Al₂CaSr₂P₄ [C2/m, no. 12] | r2SCAN | electronic permittivity: 7.94 | ionic permittivity: 8.18 | refractive index: 2.82 | birefringence: 0.172 | reflectance below the gap: 0.227 | electronic polarisability: 35.0 Å³ per formula unit
HgMgS₂ [P4̄m2, no. 115] | HSE06 | electronic permittivity: 5.29 | refractive index: 2.30 | birefringence: 0.063 | reflectance below the gap: 0.155 | electronic polarisability: 13.6 Å³ per formula unit
GaBa₃N₃ [P6₃/m, no. 176] | HSE06 | electronic permittivity: 5.83 | refractive index: 2.41 | birefringence: 0.390 | reflectance below the gap: 0.172 | electronic polarisability: 23.6 Å³ per formula unit
GaInSrF₆ [P312, no. 149] | HSE06 | electronic permittivity: 2.33 | refractive index: 1.53 | birefringence: 0.017 | reflectance below the gap: 0.043 | electronic polarisability: 12.0 Å³ per formula unit
AgRu₂P₄O₁₄ [P1̄, no. 2] | PBEsol+U | electronic permittivity: 4.49 | refractive index: 2.12 | birefringence: 0.232 | reflectance below the gap: 0.129 | electronic polarisability: 33.2 Å³ per formula unit | highest polar longitudinal frequency: 1197 cm-1
NbO₂ [P2₁/c, no. 14] | r2SCAN | electronic permittivity: 13.7 | ionic permittivity: 22.2 | refractive index: 3.70 | birefringence: 1.276 | reflectance below the gap: 0.330 | electronic polarisability: 7.00 Å³ per formula unit; vs measured: NbO2 (low-temperature tetragonal, I41/a): electronic permittivity 7.4 (along c, 298 K, IR reflectance oscillator fit)
BaCaGa4O8 [Imm2] | r2SCAN | electronic permittivity: 3.32 | ionic permittivity: 8.01 | refractive index: 1.82 | birefringence: 0.043 | reflectance below the gap: 0.085 | electronic polarisability: 20.3 Å³ per formula unit
SrBaSi₄O₄N₄ [P1, no. 1] | HSE06 | electronic permittivity: 3.29 | refractive index: 1.81 | birefringence: 0.058 | reflectance below the gap: 0.084 | electronic polarisability: 19.4 Å³ per formula unit